Fe2CoPd9 (P4/mmm, No. 123); EAM (force field); volume: 14.0 Å³/atom
Fe5Ge (P4/mmm, No. 123); r²SCAN+SOC; net moment: 2.16 μB/atom
Ca2TeF2 (P-3m1, No. 164); SevenNet-l3i5 (machine-learned potential); elastic constant C44: 28.05 GPa; Poisson's ratio (Hill average): 0.310; longitudinal speed of sound in a polycrystal: 4.466 km/s; transverse speed of sound in a polycrystal: 2.345 km/s; elastic Debye temperature: 279.2 K
Al6Si5 (R-3c), at 20 GPa; HSE; calculated smallest direct gap: 1.387 eV; hole mass (harmonic mean over directions): 0.361 m_e
barium hexafluoronickelate(IV) (BaNiF6) (R-3m, No. 166), +4.5% biaxial strain in the (0001) plane; DFT-LDA; hole mass (harmonic mean over directions): 5.715 m_e; energy relative to the unstrained cell: 20.89 meV/atom; mean in-plane stress, positive in tension: 5.083 GPa
NbIr3Al2 (P4/mmm, No. 123); HSE; calculated band gap: 0.00 eV
Tl3NbO4 (I-42m, No. 121); DFT-LDA (remark: doubtful: it includes the strain energy of another functional's geometry); energy of formation: -1.62 eV/atom
RhCu5 (P4/mmm, No. 123); PET-OMat-S (machine-learned potential); energy relative to the C2/m structure: 19.15 meV/atom